Computed values

Compound  Space group  System  Method  Remark  Result
AgPN2  I-42d  (100) surface  DFT (r2SCAN)  -  surface energy 1.64 J/m²
tetragonal Cu$_4$Ge  I4/m  -  DFT (r2SCAN)  -  density 8.95 g/cm³; energy above competing phases 16 meV/atom; cohesive energy 3.87 eV/atom; states at Fermi level 0.26 per eV per atom
tetragonal Ga$_4$SnSb$_2$Se  I$\bar{4}$2m  vanadium atom occupying a gallium lattice site  the study of a defect (r2SCAN+rVV10, against HSE06's band edges)  -  defect's formation energy in mid-gap, under the growth that favours it 2.21 eV
monoclinic Sc$_5$AsTe$_5$  Cm  -  DFT (r2SCAN)  -  calculated band gap 0.00 eV
orthorhombic CdAlON  Pca2$_1$  -  DFT (r2SCAN)  -  density 5.53 g/cm³; energy above competing phases 182 meV/atom; cohesive energy 4.54 eV/atom
tetragonal BiSc$_2$O$_2$  I4/mmm  -  r2SCAN+rVV10  -  net magnetic moment 0.00 μB per atom
BaAg  Pnma  (210) surface  DFT (r2SCAN)  -  work function 2.42 eV
hexagonal LaPd$_2$In  P6$_3$/mmc  -  DFT (r2SCAN)  -  net magnetic moment 0.00 μB per atom
Zr5RuSb2  Pbcn  (210) surface  DFT-PBEsol  -  surface energy 1.55 J/m²
rhombohedral Al$_{31}$HfO$_{48}$  R3  -  DFT (r2SCAN)  the magnetic order is undecided  largest atomic moment 0.26 μB; magnetisation 0.02 T
monoclinic Pd$_5$Si$_2$  C2/c  (311) surface  DFT (r2SCAN)  -  surface energy 1.52 J/m²
La2GaN3  C2/c  -  an optimally tuned hybrid (PBE-based)  -  tuned share of exact exchange at short range 14.7 %; spread of the Wannier function that it's tuned on 2.72 Å²
monoclinic Ag$_2$ZnIn$_2$S$_5$  Cm  (001) surface  r2SCAN+rVV10  may be polar  surface energy 0.61 J/m²
trigonal Rb$_2$GeF$_6$  -  -  DFT (r2SCAN)  -  density 4.23 g/cm³; energy above competing phases -64 meV/atom; cohesive energy 4.19 eV/atom
cubic HoIn  Pm$\bar{3}$m  (210) surface  DFT-PBEsol  -  surface energy 1.19 J/m²
orthorhombic Ca$_3$Tl$_2$Ge$_3$  Pnma  -  DFT (r2SCAN)  -  volume 25.6 Å³ per atom
triclinic In(SeO$_3$)(OH)  P$\bar{1}$  -  hybrid DFT (HSE06)  -  net magnetic moment 0.00 μB per atom
monoclinic Ta$_5$Ni  C2/m  (310) surface, treated as non-magnetic  DFT (r2SCAN)  -  work function 4.65 eV
hexagonal Sc$_3$SiN$_2$  P6$_3$/mmc  -  DFT (r2SCAN)  -  bulk modulus 154 GPa
orthorhombic CdZn$_2$S$_3$  Cmc2$_1$  -  DFT (r2SCAN)  -  volume 21.3 Å³ per atom
orthorhombic CaLaGe$_3$  Cmcm  (170) surface  DFT (r2SCAN)  -  surface energy 0.63 J/m²
tetragonal Ca$_2$Pt$_7$AlP$_3$  I$\bar{4}$m2  (114) surface  DFT (r2SCAN)  -  surface energy 1.29 J/m²
rhombohedral Sr$_3$Ga$_2$O$_6$  R$\bar{3}$  site: Sr2  an estimate of Ce³⁺'s light (r2SCAN+U ΔSCF and a learned potential's force constants, scaled to measurement)  in a strongly distorted host  estimated energy of Ce³⁺'s 5d-4f emission 2.72 eV
Ti2MoIn  Fm-3m  (111) surface  DFT (r2SCAN)  -  surface energy 2.17 J/m²